DFT results

MoZr₅ (C2/m, monoclinic)
functional: r2SCAN
ΔH_f: 0.03 eV atom⁻¹

Y₂CF₂ (P6₃mc, hexagonal)
functional: r2SCAN
ΔH_f: -2.69 eV atom⁻¹

Ti₃SiC₃ (P6₃mc, hexagonal)
functional: r2SCAN
ΔH_f: -0.76 eV atom⁻¹

CrO2 (P-31m)
functional: r2SCAN+U
ΔH_f: -1.99 eV atom⁻¹
experiment: CrO2 (P42/mnm): formation enthalpy -598 kJ/mol, or -2.066 eV/atom (298 K)

Hf₇PtBa₈O₂₄ (P3̄m1, trigonal)
functional: r2SCAN+rVV10
ΔH_f: -3.46 eV atom⁻¹

Nb₅Li₃O₁₄ (R3, rhombohedral)
functional: HSE06
ΔH_f: -2.66 eV atom⁻¹

ScPdTe (F4̄3m, cubic)
functional: r2SCAN
ΔH_f: -0.86 eV atom⁻¹

MoZr₂N₂ (P4/nmm, tetragonal)
functional: r2SCAN
ΔH_f: -1.55 eV atom⁻¹

Sm₃O₇P (C2/m, monoclinic)
functional: r2SCAN
ΔH_f: -3.50 eV atom⁻¹

AlInZnS₄ (Imma, orthorhombic)
functional: r2SCAN+rVV10
ΔH_f: -1.00 eV atom⁻¹

Na2NiC6 (P4/mmm)
functional: HSE06
ΔH_f: 0.77 eV atom⁻¹

Bi6IrO12 (R-3)
functional: r2SCAN
ΔH_f: -1.18 eV atom⁻¹

AgK₃CO₃ (P6₃/mmc, hexagonal)
functional: r2SCAN
ΔH_f: -1.14 eV atom⁻¹

InGeSe (P3̄m1, trigonal)
functional: HSE06+D3
ΔH_f: -0.18 eV atom⁻¹

Ni₃H₂Se (P4/nmm, tetragonal)
functional: r2SCAN
ΔH_f: -0.11 eV atom⁻¹

Bi₃YTe₆ (R3̄m, rhombohedral)
functional: r2SCAN+rVV10
ΔH_f: -0.61 eV atom⁻¹

AgNb₃ (Cmmm, orthorhombic)
functional: r2SCAN
ΔH_f: 0.07 eV atom⁻¹

Mo₂NbTa₃C₂N₄ (Pm, monoclinic)
functional: r2SCAN
ΔH_f: -0.93 eV atom⁻¹

AuCa₂N (Cmcm, orthorhombic)
functional: r2SCAN
ΔH_f: -0.93 eV atom⁻¹

MnBi₂Te₄ (R3̄m, rhombohedral)
functional: r2SCAN+rVV10
ΔH_f: -0.34 eV atom⁻¹

HgLi₂SiSe₄ (I4̄, tetragonal)
functional: r2SCAN+rVV10
ΔH_f: -0.82 eV atom⁻¹

ZnCu₂GeTe₃S (Cm, monoclinic)
functional: r2SCAN+rVV10
ΔH_f: -0.27 eV atom⁻¹

Mo₄W₂Nb₃ (P3̄m1, trigonal)
functional: r2SCAN
ΔH_f: -0.10 eV atom⁻¹

Ba2OsH6 (Fm-3m)
functional: r2SCAN
ΔH_f: -0.65 eV atom⁻¹